| formula | space group | case | method | result |
|---|---|---|---|---|
| orthorhombic Cu$_{2}$MgO$_{3}$ | Pmmn, no. 59 | -3% (001) biaxial strain | DFT (PBEsol) | longest O bond length in the first coordination shell 2.221 Å; (001) out-of-plane strain 3.515 % |
| monoclinic CdO$_{2}$Zn | Cm, no. 8 | -0.5% [010] uniaxial strain | DFT (PBE) | longest O bond length in the first coordination shell 2.225 Å; mean transverse strain ε$_{trans}$ 0.180 % |
| Ba2ScTaO6 | Amm2 | -0.5% uniaxial strain along [010] | DFT (PBE) | longest O bond length in the first coordination shell 2.192 Å; mean transverse strain ε$_{trans}$ 0.100 % |
| monoclinic HfO$_{4}$Zr | Pc, no. 7 | +0.75% (100) biaxial strain | DFT (PBE) | longest O bond length in the first coordination shell 2.310 Å; (100) out-of-plane strain -0.548 % |
| karrooite (MgTi2O5) | Cmcm | +1% biaxial strain in the (001) plane | DFT (PBE) | longest O bond length in the first coordination shell 2.082 Å; (001) out-of-plane strain -0.747 % |
| orthorhombic AuI$_{2}$K$_{5}$O$_{2}$ | Pbam, no. 55 | at 1 GPa | DFT (PBEsol) | longest O bond length in the first coordination shell 2.015 Å; relative volume change -3.638 % |
| monoclinic LaO$_{4}$Ta | P2$_{1}$/c, no. 14 | +0.75% [100] uniaxial strain | DFT (PBEsol) | longest O bond length in the first coordination shell 2.035 Å; mean transverse strain ε$_{trans}$ -0.148 % |
| monoclinic KLiMn$_{3}$O$_{6}$ | C2, no. 5 | at 8 GPa | DFT (PBEsol) | longest O bond length in the first coordination shell 2.124 Å; relative volume change -8.469 % |
| orthorhombic O$_{9}$Pb$_{3}$Ti$_{2}$Zr | Cmmm, no. 65 | at 4 GPa | r2SCAN meta-GGA | longest O bond length in the first coordination shell 2.083 Å; relative volume change -2.218 % |
| monoclinic AlGa$_{2}$LuO$_{6}$ | Cm, no. 8 | -3% (001) biaxial strain | DFT (PBE) | longest O bond length in the first coordination shell 2.219 Å; (001) out-of-plane strain 1.877 % |
| HfGe2NbO8 | C222 | +1.2% uniaxial strain along [010] | DFT (PBE) | longest O bond length in the first coordination shell 2.140 Å; mean transverse strain ε$_{trans}$ -0.335 % |
| orthorhombic HfO$_{8}$Zr$_{3}$ | Pmm2, no. 25 | - | DFT (PBEsol) | longest O bond length in the first coordination shell 2.594 Å |
| Na2SeO4 | Fddd | - | DFT (PBE) | longest O bond length in the first coordination shell 1.676 Å |
| orthorhombic CoO$_{4}$V | Cmmm, no. 65 | +1% (100) biaxial strain | DFT (PBE) | longest O bond length in the first coordination shell 1.930 Å; (100) out-of-plane strain -0.371 % |
| monoclinic Al$_{2}$GaInO$_{6}$ | Cm, no. 8 | +0.5% [100] uniaxial strain | DFT (PBE) | longest O bond length in the first coordination shell 1.979 Å; mean transverse strain ε$_{trans}$ -0.166 % |
| SrRuO3 | Cmcm | at 20 GPa | DFT (PBEsol) | longest O bond length in the first coordination shell 1.991 Å; relative volume change -9.244 % |
| wurtzite-derived β-CuGaO$_{2}$ | - | -0.5% (100) biaxial strain | DFT (PBEsol) | longest O bond length in the first coordination shell 1.948 Å; (100) out-of-plane strain 0.630 % |
| orthorhombic Hf$_{3}$O$_{8}$Zr | Pmm2, no. 25 | +0.8% (100) biaxial strain | DFT (PBEsol) | longest O bond length in the first coordination shell 2.078 Å; (100) out-of-plane strain -0.621 % |
| monoclinic GeO$_{8}$Si$_{2}$Sn | C2, no. 5 | +2.4% [010] uniaxial strain | DFT (PBEsol) | longest O bond length in the first coordination shell 1.745 Å; mean transverse strain ε$_{trans}$ -0.328 % |
| orthorhombic NbO$_{4}$Ru | Cmmm, no. 65 | +1.6% (100) biaxial strain | DFT (PBE) | longest O bond length in the first coordination shell 2.094 Å; (100) out-of-plane strain -1.012 % |
| AgCdVO4 | Pnma | - | DFT (PBE) | longest O bond length in the first coordination shell 1.790 Å |
| Mg3Zn5O8 | Imm2 | +1.5% biaxial strain in the (010) plane | DFT (PBE) | longest O bond length in the first coordination shell 2.068 Å; (010) out-of-plane strain -1.477 % |
| monoclinic HfO$_{8}$TiV$_{2}$ | Pm, no. 6 | +1.6% (010) biaxial strain | DFT (PBEsol) | longest O bond length in the first coordination shell 2.106 Å |
| theta-Al$_{2}$O$_{3}$ | - | +2% (001) biaxial strain | DFT (PBEsol) | longest O bond length in the first coordination shell 2.030 Å; (001) out-of-plane strain -0.993 % |